crystal  symmetry  system  method  result
Ni2RhAl3  P4/mmm, no. 123  -  PET-OMat-S (machine-learned potential)  volume per atom 12.6 Å³/atom
Na4MnSiF12  R-3m, no. 166  -  MACE-MPA-0 (machine-learned potential)  volume per atom 13.0 Å³/atom
BiSbTe3  -  2D sheet, biaxial strain ε∥ = +0.8%  r2SCAN+rVV10  electron affinity 4.32 eV
ordered Mg0.375Cd0.25Zn0.375O  P3m1, no. 156  -  DFT-r2SCAN  electron effective mass m* 0.24 m_e